Calculated properties

## TiRuIrSn (#119), neutral Ru_Sn, relative to the pure elements, supercell of 32 atoms
HSE results
remark: doubtful: it includes the strain energy of another functional's geometry
E_f: 1.4 eV

## Cr2GaC MAX phase
GGA-PBEsol results
average DOS within approximately ±0.4 eV of the Fermi level: 0.901 states/eV per atom

## Ti2CN (#2), neutral V_C (site 1 of 2), 24-atom supercell
HISS results
average DOS within approximately ±0.4 eV of the Fermi level: 0.260 states/eV per atom

## CaCrO3 (Pnma), (001) surface, 10.5 Å film
r²SCAN results
remark: not the ground state
surface energy: 1.2 J m-2

## MoGe2O6 (#15)
SevenNet-l3i5 (machine-learned potential) results
volume: 14 Å^3/atom

## BaSr7Ti8O24 (#221), neutral V_O (site 1 of 2), relative to the pure elements, supercell of 40 atoms
GGA-PBEsol results
remark: doubtful: the cells may be in different spin or electronic states, so their differences needn't come from the stated change
E_f: 5.3 eV

## SrTl2O2 (#166)
rVV10 results
lowest Γ-point phonon frequency excluding acoustic modes (imaginary reported as negative): 34.98 1/cm

## Sr2Ni4SnSb3 (#115), neutral Sn_Sr, 30-atom supercell
N12 results
average DOS within approximately ±0.4 eV of the Fermi level: 0.565 states/eV per atom

## Hf4CoBi2 (101) (#140), 11.5-Å-thick slab
PET-OMat-S (machine-learned potential) results
surface energy: 1.4 J m-2

## KZrSe2F (#11)
HSE results
calculated bandgap energy: 1.9 eV

## Mg2Eu, (10-10)-oriented film, ≈11 Å thick, Eu → Y substitution at the outermost Eu sites
GGA-PBEsol results
mean NN distance: 3.164 angstrom
thickness d from the bottommost to the topmost atom: 9.008 angstrom
separation between a replacement atom and the closest atom in the rest of the thin film: 3.283 angstrom

## Fe4NiIn2 (#12)
PET-OMat-S (machine-learned potential) results
volume: 14 Å^3/atom

## Ga2Al3P5 (C2), (100) surface, 8.6 Å film
GGA-PBEsol results
calculated bandgap energy: 0.5 eV

## ScTi2Zn6 (P6/mmm), (10-10) surface, 6.4 Å film
PBEsol+DMFT results
highest long-lived on-site d-electron moment in the paramagnetic (PM) phase: 0.779 μB
max. instantaneous d moment: 1.918 μB
quasiparticle mass enhancement 1/Z: 1.363

## Fe6Ga2B (#157), neutral V_Ga, 27-atom supercell
HISS results
remark: doubtful
net spin magnetic moment per cell: 49.37 μB

## PdNiSn4 (010) (#14), 13.9-Å-thick slab
GGA-PBEsol results
calculated bandgap energy: 0.0 eV

## MgZnS2 (#33), Se_S (site 2 of 2), 1 in every 16 substituted
LDA results
remark: doubtful: it includes the strain energy of another functional's geometry
substitution energy E_sub: 0.6 eV

## Cu4ZrSnS6 (#8)
PET-MAD-S 1.6 (machine-learned potential) results
G_VRH: 19.96 GPa
polycrystalline Young's modulus (Hill): 54.97 GPa
maximum zone-centre phonon frequency ω_max of the modelled cell: 377.0 1/cm
Poisson's ratio (Voigt–Reuss–Hill average): 0.377
longitudinal sound speed in the polycrystalline material: 4.697 km/s
polycrystalline shear wave velocity: 2.088 km/s

## Co3Ag2Cu2 (I4mm), (100) surface, 4.0 Å film
GGA-PBEsol results
mean NN distance: 2.399 angstrom
geometric slab thickness excluding atomic radii: 3.744 angstrom
shortest nearest-neighbor distance: 2.063 angstrom

## KRuTeO6 (11-20) (#149), 7.8-Å-thick slab
r²SCAN results
remark: not the ground state
largest atomic spin magnetic moment: 1.700 μB

## In2AsSb (#6)
LDA results
calculated occupied-unoccupied gap: 0.000 eV

## YLuGe2O7 (#5)
HSE06+BSE results
refractive index n at 589 nm with electron-hole interaction: 1.916

## RhZn7 (#225), Ir_Rh, 1 in every 4 substituted
PET-OMAD-S (machine-learned potential) results
substitution energy E_sub: 0.5 eV

## KCuSe (P63/mmc), neutral Cu-on-Se antisite, 24-atom cell
r²SCAN results
remark: doubtful: the moment doesn't fit the electron count, so bands are partly filled on this k-mesh
net spin magnetic moment per cell: 0.556 μB
largest atomic spin magnetic moment: 0.056 μB

## YNbSi (100) (#129), 5.9-Å-thick slab
GGA-PBEsol results
surface energy: 2.0 J m-2

## SrMg2V2O8 (#160)
r²SCAN results
remark: doubtful
CBM effective mass: 4.45 m_0

## CoCu (10-11) (#166), 6.4-Å-thick slab
HSE results
remark: doubtful: it includes the strain energy of another functional's geometry
surface energy: 1.7 J m-2

## Hf3NbN4 (11-20) (#166), 4.7-Å-thick slab
HISS results
calculated bandgap energy: 0.0 eV

## Zr4AlAs (#124), neutral V_Zr, 24-atom supercell
v2-sregTM results
average DOS within approximately ±0.4 eV of the Fermi level: 0.854 states/eV per atom

## 2H-NbSe2
rev-vdW-DF2 results
average DOS within approximately ±0.4 eV of the Fermi level: 0.741 states/eV per atom

## Cu2SnTe3 (Cm)
r²SCAN results
average DOS within approximately ±0.4 eV of the Fermi level: 0.169 states/eV per atom

## InGa3P3As (#8), S_P (site 2 of 4), 1 in every 12 substituted
r²SCAN results
a-axis length: 7.944 angstrom
lattice constant b: 15.95 angstrom
length of lattice vector c: 5.642 angstrom
average nearest-neighbor distance at the 4-coordinate dopant site: 2.506 angstrom
change in cell volume per atom: 0.914 %